Simulation summary

1. gaseous WO2F2⁺, doublet, cation of: difluorodioxotungsten: ωB97X-D3(BJ) length of the shortest bond between central W and ligand O 1.672 angstrom, center-to-ligand d_max(W–O) 1.799 angstrom, center–ligand internuclear distance R(W–F) 1.802 angstrom, angle subtended at W by two F atoms 116 degrees, minimum F-W-O angle 109 degrees, maximum bond angle θ(F-W-O) 111 degrees
2. gaseous WO2(OH)2: PBE0-D3(BJ) shortest W–O bond distance between the central atom and a ligand 1.698 angstrom, longest W-O bond length, centre to ligand 1.875 angstrom, IAO charge on the central W 1.96 e, q_Bader(W), central atom 2.95 e
3. gaseous WO2(OiPr)2⁻, doublet, anion of: diisopropoxodioxotungsten: ωB97X-D3(BJ) length of the shortest bond between central W and ligand O 1.744 angstrom, center-to-ligand d_max(W–O) 1.979 angstrom, smallest O–W–O valence angle 85 degrees, ∠(O–W–O)_max 115 degrees